Calculated properties

DFT-HSE06 predicts that In4GaAlAs6 (P3m1) (+2.4% (0001) biaxial strain, out-of-plane dimension fixed) has a calculated energy band gap of 0.6 eV.